First-principles data

- Ti2TaNb3 (P-1, #2): r2SCAN ωp 4.06 eV, rms Fermi velocity ⟨v_F²⟩^(1/2) 2.83 ×10⁵ m/s, resistivity–mean free path product (ρλ) 9.25 ×10⁻¹⁶ Ω m², ωp,min 3.73 eV, Drude plasma energy (maximum over directions) 4.36 eV, resistivity–mean free path product along the best axis 8.12 ×10⁻¹⁶ Ω m²
- Ni3CrSe2S2 (Cmm2, #35): r2SCAN ωp 1.92 eV, rms Fermi velocity ⟨v_F²⟩^(1/2) 1.85 ×10⁵ m/s, resistivity–mean free path product (ρλ) 27.2 ×10⁻¹⁶ Ω m², ωp,min 1.87 eV, Drude plasma energy (maximum over directions) 1.98 eV, resistivity–mean free path product along the best axis 25.3 ×10⁻¹⁶ Ω m²
- Pd7InBi2Te2 (I4/mmm, #139): r2SCAN ωp 4.52 eV, rms Fermi velocity ⟨v_F²⟩^(1/2) 6.94 ×10⁵ m/s, resistivity–mean free path product (ρλ) 17.9 ×10⁻¹⁶ Ω m², ωp,min 2.55 eV, Drude plasma energy (maximum over directions) 5.24 eV, resistivity–mean free path product along the best axis 13.8 ×10⁻¹⁶ Ω m²
- YMg3Ag (P21/m, #11): r2SCAN ωp 3.54 eV, rms Fermi velocity ⟨v_F²⟩^(1/2) 4.68 ×10⁵ m/s, resistivity–mean free path product (ρλ) 20.2 ×10⁻¹⁶ Ω m², ωp,min 3.05 eV, Drude plasma energy (maximum over directions) 3.94 eV, resistivity–mean free path product along the best axis 16.8 ×10⁻¹⁶ Ω m²
- LaMg2GeSi (I4mm): r2SCAN ωp 4.70 eV, rms Fermi velocity ⟨v_F²⟩^(1/2) 6.53 ×10⁵ m/s, resistivity–mean free path product (ρλ) 15.2 ×10⁻¹⁶ Ω m², ωp,min 3.28 eV, Drude plasma energy (maximum over directions) 6.70 eV, resistivity–mean free path product along the best axis 7.98 ×10⁻¹⁶ Ω m²
- ScNiIn (P-62m): r2SCAN ωp 3.69 eV, rms Fermi velocity ⟨v_F²⟩^(1/2) 3.30 ×10⁵ m/s, resistivity–mean free path product (ρλ) 13.5 ×10⁻¹⁶ Ω m², ωp,min 3.01 eV, Drude plasma energy (maximum over directions) 4.77 eV, resistivity–mean free path product along the best axis 7.65 ×10⁻¹⁶ Ω m²
- Ca2Ni5Cu5 (Pmmm, #47): r2SCAN ωp 3.32 eV, rms Fermi velocity ⟨v_F²⟩^(1/2) 3.58 ×10⁵ m/s, resistivity–mean free path product (ρλ) 17.3 ×10⁻¹⁶ Ω m², ωp,min 2.75 eV, Drude plasma energy (maximum over directions) 3.83 eV, resistivity–mean free path product along the best axis 14.5 ×10⁻¹⁶ Ω m²
- AcHI (R-3m, #166): r²SCAN+rVV10 ωp 1.17 eV, rms Fermi velocity ⟨v_F²⟩^(1/2) 3.21 ×10⁵ m/s, resistivity–mean free path product (ρλ) 151 ×10⁻¹⁶ Ω m², ωp,min 0.29 eV, Drude plasma energy (maximum over directions) 1.42 eV, resistivity–mean free path product along the best axis 107 ×10⁻¹⁶ Ω m²
- Ca2RhGe2 (C2/m, #12): r2SCAN ωp 2.85 eV, rms Fermi velocity ⟨v_F²⟩^(1/2) 4.20 ×10⁵ m/s, resistivity–mean free path product (ρλ) 27.0 ×10⁻¹⁶ Ω m², ωp,min 1.80 eV, Drude plasma energy (maximum over directions) 4.00 eV, resistivity–mean free path product along the best axis 14.1 ×10⁻¹⁶ Ω m²
- Ca4Pd3Ag2 (C2/m, #12): r2SCAN ωp 4.08 eV, rms Fermi velocity ⟨v_F²⟩^(1/2) 6.10 ×10⁵ m/s, resistivity–mean free path product (ρλ) 19.6 ×10⁻¹⁶ Ω m², ωp,min 3.72 eV, Drude plasma energy (maximum over directions) 4.42 eV, resistivity–mean free path product along the best axis 17.3 ×10⁻¹⁶ Ω m²
- CaCu2P2 (I4/mmm, #139): r2SCAN ωp 2.84 eV, rms Fermi velocity ⟨v_F²⟩^(1/2) 4.54 ×10⁵ m/s, resistivity–mean free path product (ρλ) 30.9 ×10⁻¹⁶ Ω m², ωp,min 2.80 eV, Drude plasma energy (maximum over directions) 2.92 eV, resistivity–mean free path product along the best axis 26.4 ×10⁻¹⁶ Ω m²
- Sc2AgIn3 (Pmm2, #25): r2SCAN ωp 3.83 eV, rms Fermi velocity ⟨v_F²⟩^(1/2) 4.69 ×10⁵ m/s, resistivity–mean free path product (ρλ) 16.8 ×10⁻¹⁶ Ω m², ωp,min 3.39 eV, Drude plasma energy (maximum over directions) 4.42 eV, resistivity–mean free path product along the best axis 13.2 ×10⁻¹⁶ Ω m²